Computed values

According to HSE06 hybrid DFT, Mn3SnO6 in Pc, no. 7 has a theoretical minimum direct energy gap of 2.05 eV and a theoretical energy gap including spin-orbit interaction of 2.03 eV.
At the r2SCAN+rVV10 level, C4H2N4S4 in C2/c, no. 15 shows a mean Bader basin volume V_Bader of C of 9.3 Å3, a mean Bader basin volume V_Bader of H of 5.5 Å3, a mean Bader basin volume V_Bader of N of 14.4 Å3 and a mean Bader basin volume V_Bader of S of 22.9 Å3.
According to HSE06 hybrid DFT, AgBi2IrO6 in R3, no. 146 has a theoretical minimum direct energy gap of 0.11 eV, a theoretical energy gap including spin-orbit interaction of 0.20 eV and a theoretical smallest direct gap including spin–orbit coupling (SOC) of 0.20 eV.
According to r2SCAN meta-GGA, Ti2CrRh in P4/mmm, no. 123 has a local magnetic moment on Ti of -0.40 Bohr magnetons, a local magnetic moment on Cr of 1.71 Bohr magnetons and a local magnetic moment on Rh of 0.09 Bohr magnetons.